Simulation summary

interstitial O at the Σ9 (221)[1-10] symmetric tilt grain boundary in CsCl-type NiAl, 1.35 solute atoms per nm² by DFT (PBEsol) (remark: not checked against measurements; a lower structure may exist) → energy of segregation from the same kind of site in bulk NiAl to the most stable site (negative if bound) -1.84 eV